Calculated properties

| Formula | Symmetry | Case | Theory | min. optical phonon freq. at Γ (imag. as negative) [cm-1] |
|---|---|---|---|---|
| NbMoSi4 | C2/m, monoclinic | at a pressure of 1.5 GPa | r2SCAN | 201.3 |
| Pb2SSe | I4_1/amd, tetragonal | at a pressure of 3 GPa | LDA | 38.99 |
| HgZn5S4Te2 | R3, rhombohedral | applied [11-20]–[0001] shear of +1.5% | PBEsol | 40.43 |
| CsNbO3 | P4mm | - | HSE06 | 82.89 |